First-principles data

We ran r2SCAN on Si2CN4 (Aea2) (-4.5% biaxial strain in the (010) plane) and found that its electron effective mass is 0.78 m_0. We ran PBEsol on MoPt7 (P-6m2) and found that its enthalpy of formation is -0.1 eV per atom.